Calculated properties

crystal & space group & system & functional & remark & result \\
\hline
Tl₄MoO₅ & P2₁, #4 & - & r²SCAN & - & mass per unit volume 6.74 g/cm³; E_compound − E_competing phases 54 meV per atom; crystal binding energy relative to isolated atoms 4.13 eV atom⁻¹ \\
CsTaB₂O₆ & Cc, #9 & gap: HSE06, wavelength: 589, thickness: 500 & r2SCAN+rVV10 with independent particles and HSE06's gap, at 589 nm & - & real part of the refractive index at 589 nm (provided the direct gap exceeds the photon energy) 1.81; birefringence at 589 nm (if below the direct band gap) 0.034 \\
CsLi₂Bi & R-3m, #166 & - & HSE & - & calculated E_g 0.74 eV \\
EuAu & Cmcm & - & r²SCAN & - & maximum local magnetic moment 6.88 Bohr magnetons; J_s 1.56 T; magnitude of the spin polarisation of the Fermi-level density of states 27 %; E(lowest non-FM order) − E(FM) 20 meV per magnetic atom \\
SnMoF₆ & R-3, #148 & - & r2SCAN+U & - & cell volume per atom 16.4 A^3/atom \\
Na₃TlPb₄ & I4₁22, #98 & - & r²SCAN & - & E_f -0.17 eV atom⁻¹ \\
Hf₅Tl & P-62m, #189 & - & r²SCAN & - & magnetic moment per atom 0.00 μB/atom \\
K₂GeBr₆ & Fm-3m, #225 & - & r2SCAN+rVV10 & - & E_f -1.21 eV atom⁻¹ \\
MgVGe & P4/nmm, #129 & - & a learned potential, which relaxed it where DFT didn't & - & MLIP-relaxed volume 16.79 A^3/atom; formation energy after relaxation with a machine-learned potential only -0.281 eV atom⁻¹; energy above hull after MLIP-only relaxation 84 meV per atom \\
Ag₂FeO₃ & C2, #5 & - & r²SCAN & - & E_f -0.76 eV atom⁻¹ \\
spinel Mn₂VO₄ & - & - & r²SCAN & - & E_f -2.21 eV atom⁻¹ \\
Cs₂Mo₃O₁₀ & C2/c, #15 & - & HSE & - & calculated E_g 5.08 eV \\
Na7Ca4Bi5 & I-4 & - & r²SCAN & - & cell volume per atom 33.2 A^3/atom \\
Rb₂MnCl₅ & P4/mmm, #123 & - & r2SCAN+U & - & calculated minimum direct band gap 1.23 eV \\
Gd₃WO₆Cl₃ & P6₃/m, #176 & - & r²SCAN & the magnetic order is undecided & magnetic moment per atom 1.62 μB/atom \\
KNaIrO₄ & C2/c, #15 & - & r2SCAN+rVV10 & - & cell volume per atom 14.5 A^3/atom \\